bare cubic TaN(100), distorted, surface Ta atom (bonded to 5 N, and to S of the adsorbate; 0.6 Å below the adsorbate-free surface's top heavy atom) beside intact adsorbed BuSH, coverage 0.65 per nm² by RPBE ΔSCF on r²SCAN+rVV10 geometries (remark: its lab check passed, but had no case like this; the thin slab distorts; the surface is metastable, as it has a lower form; the slab is probably too thin, so it may be 0.4 eV off; its calibration, in a metal, may not carry over) → Ta 4f7/2 core-level binding energy relative to E_F (calibrated against one experimental peak) 23.70 eV
Ta(110) (clean surface), surface Ta atom (bonded to H and 10 Ta; level with the adsorbate-free surface's top heavy atom; one of 2 alike) beside the adsorbed product of the step SiH4 → SiH3* + H*, coverage 0.81 per nm² by PBEsol ΔSCF on r²SCAN+rVV10 geometries (remark: its lab check passed, but had no case like this; the product may have lower forms) → Ta 4f7/2 core-level binding energy relative to E_F (calibrated against one experimental peak) 21.87 eV, Ta 4f7/2 relative binding energy (substrate line set to zero) 0.30 eV